Computed values

Crystal, Symmetry, Case, Theory, Remark, Result
barium trisulfide, #18, "point defect La_{Ba} (10-fold site), 1 in every 8 substituted", r2SCAN, doubtful, net magnetic moment of the simulation cell (spin only) 0.997 μ_B
Ti8Sn, I4/mmm, "neutral C interstitial, 27-atom cell", r2SCAN, -, DOS near EF (about ±0.4 eV) 1.101 states/eV per atom
TiZrHf4N6, #143, -, r2SCAN, -, lattice constant a 5.406 Å; lattice parameter c 5.394 Å
ordered Hf2Ga0.5Al0.5N, #187, "neutral point defect V_{Al}, 32-atom host supercell, chemical potentials taken from the elemental phases", MACE-MPA-0 (machine-learned potential), -, formation energy 2.26 eV
AlAu4, #87, "(101) facet, film thickness 11.6 Å", r2SCAN+SOC, -, DOS near EF (about ±0.2 eV) 0.297 states/eV per atom
MgPdGa, -, "(10-10) film, about 8 Å thick (on the ordered crystal's own axes)", r2SCAN, -, work function Φ 4.25 eV
ordered Mg0.2Hg0.4Zn0.4Se, #119, "point defect Cu_{Zn}, 1 in every 10 substituted", r2SCAN+rVV10, -, net magnetic moment of the simulation cell (spin only) 0.980 μ_B; max. atomic spin moment ms 0.307 μ_B
rutile CrO2, P42/mnm, -, vdW-DF-cx, -, DOS near EF (about ±0.2 eV) 0.244 states/eV per atom; spin polarization near EF 100 %; max. atomic spin moment ms 2.023 μ_B
HgSnS2, #156, "point defect Bi_{S} (site 1 of 2), 1 in every 18 substituted", PBEsol, doubtful, substitution energy 1.79 eV
Al7Cu2Sc3, #12, -, r2SCAN-L, -, DOS near EF (about ±0.4 eV) 0.409 states/eV per atom
Te2As2Se, -, sheet, PBEsol, -, EA 4.13 eV
HgCu2GeSe2Te2, #5, "point defect Au_{Hg}, 1 in every 4 substituted", PET-OMAD-S (machine-learned potential), -, substitution energy 0.44 eV
SnPd5, #67, -, WC, -, theoretical band gap 0.00 eV
Al2InYN4, #82, "neutral point defect V_{N}, 40-atom host supercell", r2SCAN, -, net magnetic moment of the simulation cell (spin only) 1 μ_B; max. atomic spin moment ms 0.056 μ_B
Mg3Ca, #194, "(0001) facet, film thickness 10.6 Å", HSE06, doubtful, DOS near EF (about ±0.2 eV) 0.490 states/eV per atom
Ta3VPt12, Fmm2, -, PET-OMAD-S (machine-learned potential), -, VRH shear modulus G 102.6 GPa; Young's modulus E in the Hill approximation 273.3 GPa; highest zone-center phonon frequency of the computed cell 222.1 cm^-1; mixing enthalpy with respect to Pmmn VPt3 and Pmmn TaPt3 3.379 meV/atom; ν (Hill average) 0.332; longitudinal sound velocity vl (polycrystalline) 4.495 km s⁻¹